First-principles data

Task: estimate the HSE06+D3 result for orthorhombic OF6C [#44].
Answer: calculated VBM–CBM gap 6.55 eV